[optB88-vdW] cubic Ag₃AsO₄ in P4̄3n, Al_Ag, 16.7% Al substitution (remark: doubtful: the average over energy may be far from the value at the Fermi level itself, and can even change the other way): density of states within about 0.4 eV of the Fermi level = 0.282 states/eV per atom
[r²SCAN] orthorhombic Ni₆Sn₄InBi in Amm2: density of states within about 0.4 eV of the Fermi level = 0.493 states/eV per atom
[HSE] tetragonal Pd₃Al in I4/mcm, Ge_Al, 1 in every 8 substituted: density of states within about 0.4 eV of the Fermi level = 0.327 states/eV per atom
[r²SCAN] monoclinic HfTa₃V₄C₈ in Pm, W_V (site 2 of 4), 1 in every 8 substituted: density of states within about 0.4 eV of the Fermi level = 0.401 states/eV per atom
[r2SCAN+D3(BJ)] tetragonal MgLa₂Sn₉ in P4/mmm, As_Sn (site 3 of 4), 1 in every 18 substituted: density of states within about 0.4 eV of the Fermi level = 0.488 states/eV per atom
[GGA-PBEsol] GeSi7C2 in R3m, neutral Si vacancy (site 2 of 7), 30-atom cell: density of states within about 0.4 eV of the Fermi level = 0.181 states/eV per atom
[DFT-LDA] Ca3Ta3WN7Cl in Cm, middle pair: density of states within about 0.4 eV of the Fermi level = 0.235 states/eV per atom
[rMS-RPBEl] orthorhombic HfW₂MoSi₈ in Fmmm: density of states within about 0.4 eV of the Fermi level = 0.285 states/eV per atom
[MS0] rhombohedral Hf₃Zr₃TiN₈ in R3̄m (remark: doubtful): density of states within about 0.4 eV of the Fermi level = 0.192 states/eV per atom
[GGA-PBEsol] PuSe in Fm-3m, Hf substituting for Pu, 1 in 16: density of states within about 0.4 eV of the Fermi level = 2.835 states/eV per atom, spin polarisation near the Fermi level = 89.74 %, net spin moment of the cell = 85.41 μB, largest spin moment on one atom = 5.049 μB
[GGA-PBEsol] triclinic Sc₂Mo₂B₃ in P1̄: density of states within about 0.4 eV of the Fermi level = 0.493 states/eV per atom
[r2SCAN+D3(BJ)] rhombohedral AgBiTe₂ in R3̄m: density of states within about 0.4 eV of the Fermi level = 0.153 states/eV per atom
[TM] ZrAuCu in P-6m2, Pd substituting for Au, 16.7% Pd: density of states within about 0.4 eV of the Fermi level = 0.687 states/eV per atom
[SCAN+rVV10] orthorhombic ZrClBr₂ in Cmcm (remark: doubtful: the cell's symmetry or starting geometry may have kept it from a lower structure): density of states within about 0.4 eV of the Fermi level = 0.529 states/eV per atom
[r²SCAN] tetragonal Pt₂CuAl₂ in P4/mbm, Au_Pt, 1 in every 12 substituted: density of states within about 0.4 eV of the Fermi level = 0.242 states/eV per atom
[r2SCAN+rVV10] tetragonal Ti₂Pd₉Al in P4/mmm: density of states within about 0.4 eV of the Fermi level = 0.447 states/eV per atom